PBEsol gives B7N6P [No. 119] (+2.25% isotropic strain within the (001) plane) a calculated E_gap of 0.50 eV.

PBEsol+D3(BJ) gives Al2Se3 [P-3m1] a calculated E_gap of 0.30 eV. Experimentally, Al2Se3 (wurtzite, P63mc) has a band gap of 3.1 eV (298 K).

GW (G₀W₀@PBEsol) gives 2H delafossite copper(I) gallium oxide a calculated E_gap of 1.88 eV. Measurements on CuGaO2 (phase not stated) find an optical gap of 3.6 eV (direct absorption edge, at F and L points).

PBE gives Al3InN5Y [No. 44] (using the YSc3InN5 cell parameters) a calculated E_gap of 0.51 eV.